Relaxed structures from a DFT study of these cases:
- bis(ethylcyclopentadienyl)ruthenium adsorbed on a full inhibitor layer of butanethiol (bound by BuSH + OH* → C4H9S* + H2O; 4.1 per nm²) on amorphous MoO3 with 4.1 OH per nm² (a model of molybdenum's native oxide)
- the reaction Ru(EtCp)2 → C14H17Ru* + H* (by C-H scission; Ru(EtCp)2 = bis(ethylcyclopentadienyl)ruthenium) at a full inhibitor layer of butanethiol (bound by BuSH + OH* → C4H9S* + H2O; 4.1 per nm²) on amorphous MoO3 with 4.1 OH per nm² (a model of molybdenum's native oxide)
- bis(ethylcyclopentadienyl)ruthenium adsorbed on a full inhibitor layer of butanethiol (bound by BuSH + OH* → C4H9S* + H2O; 4.1 per nm²), less one molecule per cell, on amorphous MoO3 with 4.1 OH per nm² (a model of molybdenum's native oxide)
- the reaction O-H* + Ru(EtCp)2 → O-Ru(EtCp)* + EtCpH (Ru(EtCp)2 = bis(ethylcyclopentadienyl)ruthenium) at a full inhibitor layer of butanethiol (bound by BuSH + OH* → C4H9S* + H2O; 4.1 per nm²), less one molecule per cell, on amorphous MoO3 with 4.1 OH per nm² (a model of molybdenum's native oxide)
- the reaction Ru(EtCp)2 → C14H17Ru* + H* (by C-H scission, and then H2O leaves to the gas; Ru(EtCp)2 = bis(ethylcyclopentadienyl)ruthenium) at a full inhibitor layer of butanethiol (bound by BuSH + OH* → C4H9S* + H2O; 4.1 per nm²), less one molecule per cell, on amorphous MoO3 with 4.1 OH per nm² (a model of molybdenum's native oxide)

They can include metastable forms and reference structures, such as a clean host or a free molecule. Learned potentials proposed many of the starting structures, and made any amorphous part.

A slab (C38H72Mo24O69RuS6), relaxed in r2SCAN+rVV10 with the first 43 atoms held:
210
Lattice="13 0 0 -6.5 11.2583 0 0 0 32.5" pbc="T T F"
O -2.151 4.494 6
O -0.95 9.185 7.229
O 8.567 1.091 7.396
Mo -2.117 4.834 7.626
O -1.539 6.527 7.747
O 6.435 5.624 7.984
O 9.152 5.327 8.115
O -0.499 4.087 8.322
O 10.257 3.019 8.43
O 5.813 8.746 8.506
O 2.169 2.164 8.592
O 3.189 4.625 8.637
Mo -1.074 8.255 8.609
O 0.763 7.199 8.722
Mo 8.963 1.84 8.828
O 2.924 8.847 8.979
O 7.749 3.328 9.081
Mo 7.602 5.463 9.164
O -2.623 8.65 9.317
O 4.824 2.537 9.488
Mo 2.947 3.269 9.6
O 0.022 9.267 9.84
O 9.829 0.616 9.915
O -0.38 1.605 9.937
O 7.693 7.056 9.885
Mo 1.635 8.255 9.87
Mo -0.291 3.282 9.985
O -5.095 9.765 10.029
O 7.378 1.193 10.089
Mo 6.277 8.704 10.109
O -2.503 11.09 10.23
Mo 6.331 2.698 10.397
O 1.331 3.843 10.587
O 6.424 4.612 10.554
O -1.199 6.78 10.633
O 5.244 7.024 10.683
O 5.21 9.742 10.908
Mo -3.538 9.984 10.949
O 9.081 5.018 10.977
O -1.529 3.874 11.064
O 2.178 7.141 11.236
O 3.85 4.557 11.278
O 2.118 9.838 11.312
O 3.04 2.066 11.484
Mo 9.003 0.251 11.632
O 9.092 2.457 11.676
Mo 4.897 5.766 11.906
O 5.986 2.467 12.057
O -2.672 8.636 12.086
Mo -1.532 7.223 12.235
Mo 9.691 4.031 12.259
O 7.39 8.272 12.262
O -4.085 10.91 12.33
O 10.317 0.203 12.664
O 7.555 0.555 12.865
O 0.061 7.725 12.881
O 0.817 1.907 13.045
O -2.195 5.78 12.972
O 6.1 5.192 13.134
O 3.856 6.63 13.097
Mo 2.793 1.722 13.17
Mo 1.892 6.932 13.215
O 11.1 3.099 13.484
O 8.608 4.376 13.593
O 4.544 0.916 13.667
O 1.352 5.397 13.655
O 3.161 3.199 13.877
Mo 6.315 1.256 14.032
Mo 7.233 8.459 13.973
Mo -0.562 2.194 14.224
O 5.687 9.323 14.257
O 6.682 2.884 14.645
O 2.028 7.9 14.598
O -4.453 9.389 14.65
O 7.346 6.84 14.785
O 11.794 0.69 14.944
Mo 6.986 4.894 14.878
O 2.147 0.792 15.006
O 6.598 0.304 15.391
O 0.027 3.124 15.496
O 3.068 10.606 15.473
H 3.082 5.373 15.65
O -2.002 7.075 15.588
Mo 4.661 10.215 15.796
O 5.724 4.94 15.971
S 4.456 7.908 16.142
H 2.24 3.074 16.228
O 8.441 4.666 16.234
Mo -4.596 10.876 16.323
S -2.116 10.088 16.444
O 6.673 10.456 16.441
H 1.538 5.458 16.481
C 2.591 5.184 16.608
H 3.788 3.449 16.99
C 2.73 3.715 16.955
Mo -2.325 7.714 17.1
H 2.26 7.891 17.074
C 3.233 7.529 17.419
H 4.219 1.505 17.509
S 8.875 1.907 17.608
H 7.529 6.502 17.553
H 6.394 7.818 17.637
S -4.391 8.632 17.642
O 2.165 0.499 17.748
H 5.964 1.525 17.674
C 3.237 6.034 17.689
H 0.198 2.378 17.849
Mo 9.191 4.168 17.809
H 4.268 5.697 17.831
H 2.294 3.503 17.937
H -0.406 10.436 18.023
S 4.17 10.634 18.05
C -1.422 10.831 17.966
C 5.046 1.09 18.082
S -1.454 4.046 18.064
C 7.315 7.432 18.074
O -3.05 6.17 18.216
H 3.511 8.118 18.302
H 11.722 1.672 18.521
O -1.012 7.865 18.529
C -0.598 2.523 18.585
H 2.723 5.851 18.638
H 6.461 10.667 18.732
H -1.994 10.41 18.79
H 5.714 9.083 18.895
H -2.548 6.121 19.054
C 5.575 10.143 19.091
H 8.053 0.335 19.167
O 8.251 4.341 19.207
C 8.271 1.402 19.263
H 7.34 1.949 19.394
H 4.121 3.474 19.354
H 5.96 5.512 19.37
H 1.11 6.828 19.375
H 5.865 3.368 19.545
C 4.853 1.442 19.56
H 1.976 2.086 19.618
C 7.228 7.229 19.576
H 5.094 6.998 19.672
C -1.074 8.181 19.828
H 1.973 8.278 19.823
H 3.883 1.039 19.869
C 4.917 2.93 19.867
H 8.13 6.713 19.905
C -0.03 2.738 19.988
C 5.987 6.431 19.959
H 0.27 3.79 20.084
H 7.224 8.196 20.092
H 0.946 0.813 20.198
H 5.598 0.904 20.16
C 1.349 7.471 20.225
H -3.117 9.055 20.175
H 10.108 1.107 20.346
C 1.177 1.873 20.331
C 9.183 1.679 20.442
H 9.455 2.735 20.445
H -2.149 4.388 20.629
C -2.131 8.83 20.556
C 5.361 10.362 20.582
H -0.822 2.586 20.731
C 0.065 8.058 20.693
H 11.787 0.172 20.808
H 3.041 6.275 20.83
H 3.245 10.021 20.769
H 4.816 3.115 20.94
H 4.217 8.568 20.861
H 6.281 10.024 21.077
C 4.176 9.615 21.178
C 2.13 6.688 21.267
C 5.936 6.093 21.442
C -2.188 4.948 21.549
H 8.744 5.786 21.549
H 6.717 5.378 21.706
H 4.981 5.643 21.718
H 1.527 5.864 21.652
Ru -1.612 7.058 21.711
C 8.496 1.357 21.768
H 7.491 1.794 21.765
C 1.662 2.126 21.752
C -1.602 9.208 21.83
H 8.358 0.274 21.868
H 1.948 3.174 21.884
C -0.254 8.732 21.914
H 2.535 1.515 21.992
C 9.701 5.7 22.032
H 6.073 6.987 22.058
H 2.425 7.312 22.112
H -0.165 4.589 22.426
H 0.881 1.899 22.484
C -1.128 5.069 22.498
H -2.13 9.759 22.593
C 4.154 9.686 22.698
H 0.409 8.865 22.757
H 10.329 1.605 22.911
H 9.271 3.005 22.94
C 9.281 1.913 22.951
H 4.15 10.721 23.045
H 3.271 9.197 23.113
H 5.035 9.198 23.124
C -2.923 6.286 23.276
C -1.577 5.9 23.574
H 8.869 1.576 23.904
H -3.544 6.918 23.895
H 1.033 6.848 23.979
H 1.004 5.154 24.458
C 0.668 6.155 24.737
C -0.849 6.222 24.842
H -1.157 7.216 25.181
H -1.188 5.522 25.616
H 1.134 6.407 25.69

A slab (C38H72Mo24O69RuS6), relaxed in r2SCAN+rVV10 with the first 43 atoms held:
210
Lattice="13 0 0 -6.5 11.2583 0 0 0 32.5" pbc="T T F"
O -2.151 4.494 6
O -0.95 9.185 7.229
O 8.567 1.091 7.396
Mo -2.117 4.834 7.626
O -1.539 6.527 7.747
O 6.435 5.624 7.984
O 9.152 5.327 8.115
O -0.499 4.087 8.322
O 10.257 3.019 8.43
O 5.813 8.746 8.506
O 2.169 2.164 8.592
O 3.189 4.625 8.637
Mo -1.074 8.255 8.609
O 0.763 7.199 8.722
Mo 8.963 1.84 8.828
O 2.924 8.847 8.979
O 7.749 3.328 9.081
Mo 7.602 5.463 9.164
O -2.623 8.65 9.317
O 4.824 2.537 9.488
Mo 2.947 3.269 9.6
O 0.022 9.267 9.84
O 9.829 0.616 9.915
O -0.38 1.605 9.937
O 7.693 7.056 9.885
Mo 1.635 8.255 9.87
Mo -0.291 3.282 9.985
O -5.095 9.765 10.029
O 7.378 1.193 10.089
Mo 6.277 8.704 10.109
O -2.503 11.09 10.23
Mo 6.331 2.698 10.397
O 1.331 3.843 10.587
O 6.424 4.612 10.554
O -1.199 6.78 10.633
O 5.244 7.024 10.683
O 5.21 9.742 10.908
Mo -3.538 9.984 10.949
O 9.081 5.018 10.977
O -1.529 3.874 11.064
O 2.178 7.141 11.236
O 3.85 4.557 11.278
O 2.118 9.838 11.312
O 3.013 2.058 11.483
Mo 9.013 0.25 11.621
O 9.091 2.448 11.678
Mo 4.896 5.77 11.907
O -2.683 8.605 12.024
O 5.969 2.466 12.058
Mo 9.675 4.039 12.266
Mo -1.521 7.207 12.256
O 7.367 8.26 12.295
O -4.085 10.912 12.34
O 10.291 0.19 12.696
O 7.515 0.54 12.805
O 0.108 7.736 12.787
O -2.13 5.693 12.93
O 0.837 2.048 13.131
O 6.129 5.211 13.094
O 3.875 6.65 13.106
Mo 2.77 1.706 13.167
Mo 1.919 6.997 13.216
O 11.063 3.012 13.507
O 4.568 0.819 13.633
O 8.59 4.374 13.589
O 1.387 5.488 13.76
O 3.305 3.125 13.888
Mo 6.294 1.255 13.955
Mo 7.249 8.392 14.015
Mo -0.596 2.181 14.29
O 5.709 9.229 14.365
O 2.078 8.061 14.524
O 6.551 2.932 14.599
O -1.933 7.738 14.634
O -4.434 9.302 14.707
O 7.342 6.758 14.806
O 11.888 0.574 14.885
Mo 6.887 4.822 14.94
O 2.124 0.749 14.953
O 6.691 0.372 15.338
O -0.191 3.089 15.655
O 3.132 10.559 15.706
O 5.466 5.025 15.808
H 2.94 5.87 15.826
Mo 4.759 10.203 15.901
H 2.074 3.563 15.958
O 8.083 4.59 16.237
S -2.059 10.331 16.219
Mo -2.129 7.833 16.338
H 1.303 5.844 16.428
S 4.476 7.953 16.45
Mo -4.523 10.917 16.361
O 6.788 10.356 16.522
C 2.332 5.569 16.682
C 2.474 4.066 16.832
O -2.91 6.163 16.788
H 3.528 3.798 16.908
H 2.189 8.289 17.028
O -0.642 7.765 17.139
H 8.32 0.886 17.233
H 4.211 1.646 17.184
H 5.946 1.632 17.329
S 9.963 2.547 17.417
H 7.557 6.913 17.647
C 3.038 7.842 17.555
O 2.178 0.678 17.699
H 7.607 2.424 17.712
H 1.949 3.669 17.704
C 5.033 1.271 17.797
Mo 9.441 4.751 17.834
H 6.725 8.44 17.781
S -3.957 8.815 17.763
C -1.457 11 17.811
C 8.399 1.715 17.942
C 2.791 6.377 17.891
H -0.454 10.59 17.945
S 4.442 10.964 18.092
C 7.556 7.86 18.184
H 3.71 5.949 18.306
H 3.26 8.456 18.436
H 0.036 0.742 18.493
H 0.12 5.002 18.561
H -2.102 10.617 18.602
H -0.585 3.387 18.659
H 4.345 3.876 18.747
H 2.04 6.341 18.693
H 6.073 3.61 18.861
O 8.138 4.939 18.866
H 6.554 10.333 19.045
C 5.962 11.249 19.033
C 4.873 1.829 19.209
C -0.423 4.318 19.217
C 5.111 3.33 19.293
H 7.367 0.648 19.418
C 8.308 1.208 19.374
H 5.907 6.162 19.35
H 9.086 0.464 19.544
H 3.86 1.588 19.55
S -2.063 5.02 19.597
H 5.254 7.742 19.738
C 7.4 7.667 19.684
H 1.586 2.51 19.782
H 5.556 1.311 19.89
H 2.339 4.086 19.854
H -0.066 7.238 19.916
C 6.049 7.032 19.999
H -2.301 8.722 20.019
H 8.212 7.044 20.07
H 7.489 8.634 20.194
H 7.635 3.038 20.316
H 5.102 3.68 20.33
C 12.145 0.453 20.448
H 11.519 1.354 20.413
C 1.666 3.416 20.394
C 8.34 2.226 20.503
H 9.33 2.695 20.547
C 0.297 4.07 20.538
C -0.277 8.003 20.647
C -1.458 8.802 20.691
H 0.098 0.757 20.9
H 3.991 10.421 20.94
H 0.393 5.017 21.083
H -0.336 3.424 21.158
H 5.566 9.728 21.264
C 4.988 10.657 21.329
H 4.332 0.405 21.51
C 5.925 6.608 21.455
H 3.238 2.602 21.659
H 6.657 5.832 21.693
H 4.932 6.205 21.67
C 0.575 8.418 21.714
H 6.985 1.188 21.84
C 8.012 1.563 21.836
C 2.261 3.078 21.755
C -1.345 9.729 21.778
H 1.55 8.012 21.942
H -3.343 10.42 21.862
H 8.666 0.707 22.023
H 6.099 7.449 22.133
C -2.347 10.782 22.136
H 9.222 6.176 22.152
H 1.61 2.397 22.311
H 2.388 3.979 22.361
C -0.08 9.482 22.409
H -1.518 4.767 22.517
Ru -1.316 7.7 22.564
H 8.12 2.261 22.669
C 4.893 11.105 22.781
H 10.858 0.796 22.865
C -3.02 6.375 22.895
C -1.819 5.631 23.087
H 5.888 11.249 23.209
H 0.312 10.007 23.268
H 4.368 10.371 23.395
C -2.322 11.202 23.6
H 3.404 0.685 23.803
H 5.138 0.391 23.867
C -3.039 7.426 23.86
H 0.696 5.087 23.956
H -3.818 8.165 23.979
C -1.08 6.213 24.164
H -2.483 10.342 24.253
H 1.406 7.453 24.447
C -1.844 7.328 24.64
C 0.2 5.682 24.728
C 1.149 6.755 25.246
H -1.566 7.986 25.45
H -0.038 4.986 25.542
H 2.068 6.311 25.632
H 0.696 7.33 26.056

A slab (C34H64Mo24O70RuS5), relaxed in r2SCAN+rVV10 with the first 43 atoms held:
198
Lattice="13 0 0 -6.5 11.2583 0 0 0 32.5" pbc="T T F"
O -2.151 4.494 6
O -0.95 9.185 7.229
O 8.567 1.091 7.396
Mo -2.117 4.834 7.626
O -1.539 6.527 7.747
O 6.435 5.624 7.984
O 9.152 5.327 8.115
O -0.499 4.087 8.322
O 10.257 3.019 8.43
O 5.813 8.746 8.506
O 2.169 2.164 8.592
O 3.189 4.625 8.637
Mo -1.074 8.255 8.609
O 0.763 7.199 8.722
Mo 8.963 1.84 8.828
O 2.924 8.847 8.979
O 7.749 3.328 9.081
Mo 7.602 5.463 9.164
O -2.623 8.65 9.317
O 4.824 2.537 9.488
Mo 2.947 3.269 9.6
O 0.022 9.267 9.84
O 9.829 0.616 9.915
O -0.38 1.605 9.937
O 7.693 7.056 9.885
Mo 1.635 8.255 9.87
Mo -0.291 3.282 9.985
O -5.095 9.765 10.029
O 7.378 1.193 10.089
Mo 6.277 8.704 10.109
O -2.503 11.09 10.23
Mo 6.331 2.698 10.397
O 1.331 3.843 10.587
O 6.424 4.612 10.554
O -1.199 6.78 10.633
O 5.244 7.024 10.683
O 5.21 9.742 10.908
Mo -3.538 9.984 10.949
O 9.081 5.018 10.977
O -1.529 3.874 11.064
O 2.178 7.141 11.236
O 3.85 4.557 11.278
O 2.118 9.838 11.312
O 3 2.058 11.455
Mo 9.014 0.25 11.625
O 9.086 2.45 11.711
Mo 4.894 5.767 11.895
O -2.686 8.605 11.962
O 5.983 2.453 12.057
Mo 9.672 4.048 12.282
Mo -1.508 7.229 12.258
O -4.107 10.893 12.346
O 7.363 8.301 12.352
O 10.307 0.194 12.683
O 0.151 7.732 12.762
O 7.527 0.502 12.878
O -2.141 5.735 12.942
O 0.778 1.946 12.995
Mo 2.71 1.671 13.129
O 6.122 5.119 13.069
O 3.908 6.654 13.098
Mo 1.931 7.02 13.231
O 4.541 0.819 13.483
O 11.082 3.088 13.532
O 8.594 4.396 13.612
O 1.438 5.517 13.819
Mo 6.228 1.195 13.94
O 3.197 3.082 13.905
Mo 7.228 8.408 14.076
Mo -0.553 2.21 14.238
O -1.88 8.02 14.392
O 2.145 8.091 14.526
O 5.773 9.364 14.46
O 6.59 2.847 14.596
O 7.114 6.753 14.771
O 2.187 0.669 14.895
Mo 6.789 4.798 14.882
O -4.385 9.109 14.89
O 11.928 0.669 14.977
O 6.354 0.248 15.358
O 0.1 3.141 15.478
O 3.168 10.629 15.566
O 5.355 4.898 15.729
H -1.606 10.794 15.872
H 3.113 5.774 15.978
Mo 4.758 10.318 15.962
Mo -2.245 8.251 16.063
O -2.398 10.274 16.148
O 7.997 4.757 16.233
H 7.557 2.153 16.406
H 2.332 3.417 16.374
O -3.08 6.594 16.428
Mo -4.403 11 16.438
H 1.503 5.729 16.65
S 4.597 8.072 16.586
O 6.894 10.565 16.642
C 2.552 5.512 16.878
O -0.786 8.076 16.878
S 9.781 2.64 16.999
H 2.271 8.22 17.091
H 3.815 3.802 17.245
C 2.751 4.035 17.166
C 8.113 1.96 17.32
Mo 9.647 4.944 17.34
H 8.271 0.881 17.383
H 5.457 2.113 17.53
S -1.051 4.911 17.528
O 2.396 0.888 17.641
H 7.869 7.056 17.69
C 3.141 7.864 17.653
H 0.138 2.945 17.946
H 6.885 8.489 17.863
C 3.016 6.395 18.03
S -3.81 9.036 17.974
H 2.29 3.735 18.109
S 4.254 11.084 18.1
C 7.755 7.975 18.268
H 3.981 6.033 18.405
C 5.91 1.932 18.513
C 7.335 2.484 18.51
H 7.272 3.573 18.468
H 3.282 8.524 18.518
H 5.929 0.844 18.639
C -0.5 3.542 18.605
H -1.371 2.947 18.882
O 9.076 5.069 18.915
H 2.313 6.324 18.869
H 0.525 8.044 19.145
H 6.43 11.239 19.088
H 5.77 9.602 19.152
H -2.016 7.216 19.291
C 5.533 10.657 19.31
H 7.849 2.238 19.447
H 4.993 3.667 19.421
H 6.483 5.864 19.394
H 1.017 4.754 19.536
H 4.033 2.195 19.569
C 5.051 2.587 19.586
H 5.472 7.278 19.602
H 1.565 2.282 19.738
C 7.581 7.674 19.749
C 0.276 4.005 19.828
H -2.158 10.923 19.77
C 6.37 6.779 19.986
C 0.05 7.637 20.024
C -1.301 7.185 20.095
H 8.482 7.194 20.141
H 7.464 8.614 20.303
H 3.025 10.132 20.415
C 0.987 2.827 20.493
H -0.395 4.5 20.535
H 5.462 2.42 20.585
C 5.015 10.896 20.724
H 11.218 0.687 20.833
C -1.882 10.737 20.796
H 6.752 0.151 20.903
H 0.242 2.122 20.879
H 4.164 8.944 21.021
C 3.852 9.991 21.12
H 2.671 3.963 21.236
C 0.64 7.45 21.312
C -1.547 6.73 21.424
H 5.853 10.74 21.414
C -0.611 10.986 21.395
C 6.182 6.426 21.453
Ru -1.032 8.845 21.485
C 1.909 3.277 21.618
H 5.304 5.793 21.603
H 1.66 7.689 21.576
H -3.756 9.863 21.635
H 7.051 5.887 21.837
H -2.476 6.317 21.789
C -2.733 10.171 21.792
H 2.424 2.431 22.075
H 6.055 7.326 22.062
C -0.346 6.89 22.191
H 1.353 3.802 22.399
C 3.358 10.257 22.535
H 9.544 0.04 22.646
H 2.501 9.627 22.78
C -0.684 10.576 22.763
C -1.999 10.068 23.019
H 4.143 10.068 23.272
H 0.113 10.647 23.489
H 0.065 5.393 23.637
C -0.159 6.467 23.614
H -3.376 7.739 23.64
H -4.54 9.057 23.757
H 1.917 7.049 23.885
H -1.109 6.587 24.143
C -3.669 8.605 24.237
C 0.942 7.223 24.346
H 0.749 8.297 24.323
C -2.517 9.597 24.342
H -1.691 9.152 24.905
H -2.844 10.469 24.923
H -3.979 8.259 25.223
H 1.009 6.904 25.387

A slab (C34H64Mo24O70RuS5), relaxed in r2SCAN+rVV10 with the first 43 atoms held:
198
Lattice="13 0 0 -6.5 11.2583 0 0 0 32.5" pbc="T T F"
O -2.151 4.494 6
O -0.95 9.185 7.229
O 8.567 1.091 7.396
Mo -2.117 4.834 7.626
O -1.539 6.527 7.747
O 6.435 5.624 7.984
O 9.152 5.327 8.115
O -0.499 4.087 8.322
O 10.257 3.019 8.43
O 5.813 8.746 8.506
O 2.169 2.164 8.592
O 3.189 4.625 8.637
Mo -1.074 8.255 8.609
O 0.763 7.199 8.722
Mo 8.963 1.84 8.828
O 2.924 8.847 8.979
O 7.749 3.328 9.081
Mo 7.602 5.463 9.164
O -2.623 8.65 9.317
O 4.824 2.537 9.488
Mo 2.947 3.269 9.6
O 0.022 9.267 9.84
O 9.829 0.616 9.915
O -0.38 1.605 9.937
O 7.693 7.056 9.885
Mo 1.635 8.255 9.87
Mo -0.291 3.282 9.985
O -5.095 9.765 10.029
O 7.378 1.193 10.089
Mo 6.277 8.704 10.109
O -2.503 11.09 10.23
Mo 6.331 2.698 10.397
O 1.331 3.843 10.587
O 6.424 4.612 10.554
O -1.199 6.78 10.633
O 5.244 7.024 10.683
O 5.21 9.742 10.908
Mo -3.538 9.984 10.949
O 9.081 5.018 10.977
O -1.529 3.874 11.064
O 2.178 7.141 11.236
O 3.85 4.557 11.278
O 2.118 9.838 11.312
O 2.992 2.056 11.455
Mo 9.013 0.25 11.624
O 9.086 2.45 11.701
Mo 4.897 5.765 11.897
O -2.683 8.607 11.967
O 5.982 2.454 12.056
Mo 9.677 4.044 12.275
Mo -1.504 7.232 12.258
O 7.375 8.296 12.338
O -4.109 10.894 12.346
O 10.304 0.192 12.683
O 0.156 7.732 12.753
O 7.531 0.51 12.88
O -2.143 5.74 12.945
O 0.786 1.945 13.037
Mo 2.718 1.674 13.132
O 6.119 5.125 13.08
O 3.904 6.65 13.098
Mo 1.929 7.008 13.231
O 4.542 0.814 13.474
O 11.08 3.072 13.523
O 8.594 4.379 13.603
O 1.426 5.5 13.801
Mo 6.227 1.198 13.941
O 3.22 3.087 13.894
Mo 7.248 8.402 14.062
Mo -0.576 2.183 14.252
O -1.837 8.042 14.4
O 5.781 9.341 14.442
O 2.132 8.065 14.539
O 6.58 2.851 14.592
O 7.17 6.745 14.765
O 11.906 0.62 14.947
O 2.225 0.676 14.919
Mo 6.823 4.802 14.89
O -4.37 9.127 14.86
O 6.35 0.243 15.353
O 0.032 3.094 15.529
O 3.165 10.579 15.642
O 5.407 4.918 15.768
H 3.089 5.715 15.894
H -1.609 10.779 15.865
Mo 4.775 10.281 15.969
Mo -2.206 8.226 16.076
H 2.213 3.403 16.238
O 8.05 4.732 16.229
O -2.381 10.255 16.19
H 7.693 2.206 16.297
O -3.014 6.558 16.395
Mo -4.388 10.974 16.436
S 4.63 8.013 16.505
O 6.904 10.54 16.609
H 1.524 5.755 16.669
C 2.567 5.457 16.819
O -0.751 8.067 16.905
S 9.892 2.624 16.996
C 2.679 3.961 17.046
H 3.727 3.663 17.099
H 8.338 0.874 17.233
C 8.205 1.958 17.222
H 2.352 8.135 17.204
H 5.577 2.661 17.284
Mo 9.701 4.921 17.338
S -1.003 4.919 17.635
H 7.868 6.989 17.599
O 2.386 0.833 17.672
C 3.265 7.749 17.671
H 6.868 8.403 17.802
H 5.762 1.077 17.992
H 2.209 3.65 17.981
C 3.172 6.257 17.963
S -3.828 8.968 17.951
H -0.057 2.834 18.113
S 4.325 11.027 18.129
C 5.906 2.141 18.19
H 4.171 5.866 18.188
C 7.742 7.89 18.201
C 7.387 2.437 18.408
H 7.495 3.513 18.548
H 3.475 8.357 18.56
C -0.555 3.555 18.773
O 9.111 5.049 18.908
H 2.581 6.121 18.877
H 0.639 7.296 18.921
H -1.552 10.45 18.89
H -0.028 0.371 18.974
H 6.217 9.891 19.03
H 4.011 2.286 19.233
H -1.466 3.102 19.161
H 6.493 5.74 19.209
H 1.117 10.714 19.217
C 5.75 10.853 19.238
H 7.743 1.969 19.332
C 5.053 2.58 19.372
H 5.082 3.669 19.485
H 1.146 4.659 19.493
H 5.459 7.114 19.539
H -1.938 7.062 19.623
C 7.559 7.543 19.671
H 1.558 2.204 19.828
C -1.039 10.614 19.826
C 0.372 4 19.892
C 6.373 6.608 19.868
C 0.272 7.237 19.935
C 0.372 10.752 20
H 8.467 7.069 20.053
H 5.415 2.136 20.303
C -1.103 7.116 20.306
H 7.414 8.46 20.257
C 1.044 2.815 20.58
H -0.187 4.591 20.622
H 3.443 9.886 20.599
H -3.598 9.928 20.715
C 5.316 10.947 20.694
H 2.94 0.399 20.93
H 11.337 0.657 20.879
H 4.837 8.859 20.867
H 0.282 2.174 21.037
Ru -0.309 8.989 21.043
C 1.046 7.285 21.136
C 4.391 9.821 21.144
C -1.676 10.72 21.103
H 2.829 3.878 21.18
H 2.122 7.368 21.195
C 6.229 6.144 21.309
C -3.155 10.718 21.328
H 6.23 10.933 21.301
H 5.359 5.498 21.437
C 0.621 10.933 21.396
H 9.993 5.015 21.513
C 2.037 3.28 21.637
H 7.113 5.581 21.62
C -1.193 7.094 21.733
H 1.587 11.068 21.857
H 6.12 6.994 21.99
H 2.51 2.437 22.147
H -3.262 7.432 22.089
C -0.639 10.909 22.072
C 0.143 7.197 22.24
H 1.544 3.899 22.392
C -2.814 5.368 22.529
C -2.44 6.853 22.519
C 4.127 9.851 22.642
C -3.563 10.557 22.785
H -2.003 4.767 22.947
H 3.405 9.087 22.936
H -4.649 10.504 22.882
H 3.729 10.821 22.952
H 9.29 5.192 23.126
H -0.783 11.017 23.136
H -3.14 9.644 23.21
H 5.048 9.682 23.207
H 0.414 7.21 23.286
H 3.281 0.14 23.391
H -2.301 7.213 23.543
